{"formula": "Mg2Pd8Sb", "sg": "#71", "xc": "DFT (r2SCAN)", "minimum palladium–antimony bond distance d_min [angstrom]": 2.55, "minimum magnesium–palladium bond distance d_min [angstrom]": 2.68, "nearest-neighbour spacing d(Pd–Pd) [angstrom]": 2.73}
{"formula": "AgPuS4Ti", "sg": "#74", "xc": "DFT (r2SCAN)", "volume [A^3/atom]": 22}
{"formula": "Pt2RhRu", "sg": "#99", "xc": "DFT (r2SCAN)", "N(EF) including spin-orbit coupling [per eV per atom]": 0.86, "cohesive energy per atom with spin-orbit coupling (SOC) [eV/atom]": 5.45}
{"formula": "CuS4Sc2Tl", "sg": "#63", "xc": "DFT (r2SCAN)", "EFG Vzz (Sc) [×10²¹ V/m²]": 0.63, "scandium electric field gradient (EFG) asymmetry parameter": 0.73, "Sc quadrupolar coupling magnitude [MHz]": 3.37, "highest NQR transition frequency for Sc [MHz]": 0.682}
{"formula": "F6HoRb2Tl", "sg": "#87", "xc": "DFT (r2SCAN)", "EFG Vzz (Rb) [×10²¹ V/m²]": -6.36, "rubidium electric field gradient (EFG) asymmetry parameter": 0.00, "Rb quadrupolar coupling magnitude [MHz]": 20.5, "highest NQR transition frequency for Rb [MHz]": 10.3, "EFG Vzz (Tl) [×10²¹ V/m²]": -1.16, "thallium electric field gradient (EFG) asymmetry parameter": 0.00}
{"formula": "C14H12N2O", "sg": "#2", "xc": "hybrid DFT (HSE06)", "calculated direct gap Eg^dir [eV]": 3.72, "calculated E_gap with SO coupling [eV]": 3.72}
{"formula": "GaSe6Sn4", "sg": "#9", "xc": "r2SCAN+rVV10", "average QTAIM charge of Ga [e]": 1.05, "average QTAIM charge of Sn [e]": 0.95, "average QTAIM charge of Se [e]": -0.81}
{"formula": "YNi4Ga", "sg": "P-6m2", "xc": "DFT (r2SCAN)", "ħω_p [eV]": 3.40, "Fermi-surface rms average of vF [×10⁵ m/s]": 3.12, "λ × ρ0 [×10⁻¹⁶ Ω m²]": 14.4, "ωp,min [eV]": 2.67, "largest principal value of ωp [eV]": 4.52, "figure of merit ρλ along the optimal transport axis [×10⁻¹⁶ Ω m²]": 8.54}
{"formula": "marcasite-type RuTe2", "sg": "Pnnm", "xc": "DFT (r2SCAN)", "average QTAIM charge of Ru [e]": -0.05, "average QTAIM charge of Te [e]": 0.03}
{"formula": "NiPt3Sb4Sr2", "sg": "#115", "xc": "DFT (r2SCAN)", "N(EF) including spin-orbit coupling [per eV per atom]": 0.55}
{"formula": "P2Pd4SnSr", "sg": "#123", "xc": "DFT (r2SCAN)", "K0 [GPa]": 117}
{"formula": "Ni3Te2", "sg": "P21/m", "xc": "DFT (r2SCAN)", "Im ε_inter at ħω = 0.5 eV": 81, "Im ε_inter at ħω = 0.75 eV": 42, "Im ε_inter at ħω = 1 eV": 31, "Im ε_inter at ħω = 1.25 eV": 24, "Im ε_inter at ħω = 1.5 eV": 21, "Im ε_inter at ħω = 2 eV": 9.9}
{"formula": "Ba6N6ORe2", "sg": "#148", "xc": "DFT (r2SCAN)", "G-modulus [GPa]": 27.1, "elastic modulus [GPa]": 70.3, "Poisson's ratio σ": 0.30, "density ρ [g/cc]": 6.48, "hydrostatic bulk modulus [GPa]": 55.8, "elastic anisotropy index Aᵁ": 0.37}
{"formula": "Sc2Nb3Ge4", "sg": "P21/c", "xc": "DFT (r2SCAN)", "Sc 3d contribution to N(EF) in states per eV per Sc atom": 0.49, "Nb 4d contribution to N(EF) in states per eV per Nb atom": 0.76, "Ge 4s contribution to N(EF) in states per eV per Ge atom": 0.006, "Ge 4p contribution to N(EF) in states per eV per Ge atom": 0.11}
{"formula": "BaO4Pd2", "sg": "#88", "xc": "DFT (r2SCAN)", "elastic modulus c16 [GPa]": 15.3}
{"formula": "Cu5FePd4", "sg": "#123", "xc": "DFT (r2SCAN)", "CIELAB lightness L*": 83, "a* (CIELAB colour)": -2, "b* coordinate in CIELAB colour space": 2, "CIELAB chroma C*": 3}